Calculated properties

With r²SCAN, we obtain for CuZnInF6 in R3 a calculated density of 5.01 g cm⁻³, an energy relative to competing phases of 118 meV/atom and a cohesive energy of 3.75 eV per atom.
With r²SCAN, we obtain for Pd2ZnH2 in #139 a calculated density of 9.51 g cm⁻³, an energy relative to competing phases of 135 meV/atom and an electronic density of states at the Fermi level N(EF) of 0.23 per eV per atom.